Task: estimate the r2SCAN meta-GGA result for PtSi [R-3m].
Answer: electronic density of states at the Fermi level N(E_F) 0.28 per eV per atom

Q: What does r2SCAN meta-GGA give for Nb5Si [Cmmm]?
A: The electronic density of states at the Fermi level N(E_F) is 0.72 per eV per atom.